Calculated properties

With transition-state theory on r²SCAN+rVV10 (no better than guessing on published processes), we obtain for the initial uptake of HfCl4 after the inhibitor trimethoxy(propyl)silane (100 Pa; a full layer wherever it stays) on amorphous Si3N4 with 4.3 NH2 and 4.3 NH per nm² versus amorphous SiO2 with 4.1 OH per nm² (precursor at 10 Pa) (remark: this method missed its lab check on sticking probabilities; first steps on ideal surfaces, not a film's selectivity; one patch of a glass that a learned potential made; the slab has a lower form; this approach missed its lab check on selectivity; uptake on Si3N4 may be too high) a base-10 logarithm of the uptake rate on Si3N4 normalized to that on SiO2 at 150 °C of 0.0, a base-10 logarithm of the uptake rate on Si3N4 normalized to that on SiO2 at 250 °C of 0.0 and a base-10 logarithm of the uptake rate on Si3N4 normalized to that on SiO2 at 350 °C of 0.0.